Q: What does HSE06+D3(BJ) give for HfSeTe in P3m1 (+2.4% uniaxial strain along [11-20])?
A: The calculated energy gap is 0.00 eV.